Computed values

Q: What does rev-vdW-DF2 give for adsorbed CHC on Mo(110) (remark: this method missed its lab check)?
A: The formation energy ΔE_f with respect to gaseous CH4 and H2 is 1.04 eV.

Task: estimate the HSE result for nitrogen vacancy near the Al2O3/GaN(0001) interface (0.9 Å inside GaN from its N-polar (000-1) interface with Al2O3 (interface 2), bonded to 1 Al and 3 Ga) (remark: one site in one model; a metastable level; this method missed its lab check).
Answer: Franck–Condon (vertical) charge transition level, +2 → +1, above the GaN valence band edge 1.81 eV, structural relaxation energy after vertical charging, q = +2 to q = +1 1.07 eV, Franck–Condon (vertical) charge transition level, +1 → +2, above the GaN valence band edge -0.21 eV, structural relaxation energy after vertical charging, q = +1 to q = +2 0.95 eV and mass-weighted distortion ΔQ (+2/+1) 3.7 amu^½ Å

Q: What does LAK on r2SCAN geometries give for an O atom (bonded to 1 In, 1 Ga and 1 Zn; 3.15 Å from the defect) at interstitial H (charge -1; as a hydroxyl; nearest metals Ga at 2.4 Å, Zn at 2.5 Å, Zn at 2.6 Å, Ga at 2.8 Å and Ga at 3.0 Å) in amorphous In-Ga-Zn-O (In:Ga:Zn = 1:1:4) (remark: such values missed their lab check; a learned potential made the glass; it may ionize in a larger cell; metals trap two of the electrons, and in HSE06 such forms are almost never as stable as charge +1)?
A: The ¹⁷O QCC (C_Q) is 4.85 MHz.

Task: estimate the r2SCAN ΔSCF on r2SCAN+rVV10 geometries result for a C atom (bonded to O and Co) of intact adsorbed CoCp(CO)2 on clean CoSi2(111) with the surface stacking sequence Si/Co/Si (at a coverage of 0.91/nm²) (remark: not checked against measurements; partly dissociated, with a bond stretched by over 18%).
Answer: shift in carbon 1s binding energy from that of carbon bonded to oxygen and cobalt in dicarbonyl(cyclopentadienyl)cobalt vapour, once the work function of the surface without the adsorbate is added -0.95 eV, initial-state part of the C 1s shift (relative to C bonded to O and Co in gaseous CoCp(CO)2, after adding the adsorbate-free surface's work function) 1.55 eV and final-state (screening) part of the C 1s shift (relative to C bonded to O and Co in gaseous CoCp(CO)2, after adding the adsorbate-free surface's work function) -2.50 eV

Q: What does GGA-PBEsol give for the solute Sn on the (0001) surface of Ru (space group P63/mmc) (unreconstructed, with the B step (close-packed, with a triangular microfacet), on the vicinal (01-19) surface with terraces 10.5 Å wide on average, between A and B steps in turn, one Sn per 8.1 Å of step, with Sn in place of a step-edge Ru atom)?
A: The vertical distance above the unrelaxed step edge is 0.22 angstrom, the lateral offset from the unrelaxed step edge toward the lower terrace is 0.06 angstrom and the d_min(Sn-Ru) is 2.78 angstrom.

Q: What does RPBE-D3(0) on r2SCAN+rVV10 geometries give for one H atom on free-standing monolayer h-BN with a divacancy (remark: r2SCAN+rVV10 missed the one such barrier measured; only between two bound sites, not for getting free; leaving the opening costs more; partly strain, at r2SCAN+rVV10's lattice constant)?
A: The penetration barrier through the sheet from the landing site is 0.09 eV.

Q: What does r²SCAN give for an O atom (bonded to 1 In and 2 Ga; 3.09 Å from the defect) at interstitial H (charge -1; as H on metal; nearest metals Ga at 1.8 Å, In at 2.0 Å, Zn at 2.3 Å, Ga at 2.9 Å and In at 3.2 Å) in a-InGaZnO4 (remark: not checked against measurements; a learned potential made the glass; usually not the lowest form at this charge; includes a lasting rearrangement of the glass; without the cell's charged background, about 0.2 eV higher per unit of positive charge; with the core hole its sign may differ)?
A: The O 1s BE shift (initial state only) vs. mean O BE of the defect-free film is -0.17 eV and the O 1s binding energy shift in the initial-state approximation, relative to the same atom without the defect is -0.07 eV.

Q: What does RPBE//r2SCAN+rVV10 give for the reaction O-H* + O-Sn(NMe2)3* → (O)2Sn(NMe2)2* + HNMe2 (later ligand exchange; following O-H* + Sn(NMe2)4 → O-Sn(NMe2)3* + HNMe2; the grafted Sn is bonded to one O and one OH of the surface) on hydroxylated β-Ga2O3(010) with 5.8 terminal and 5.8 bridging OH/nm² (1.37 nm² simulation cell) (remark: not checked against measurements; the initial surface has a lower form)?
A: The reaction energy to the separated products is -0.34 eV, the ΔE_rxn (separated products, best site found) is -1.52 eV and the reaction energy, final state = products on the surface before desorption is -0.69 eV.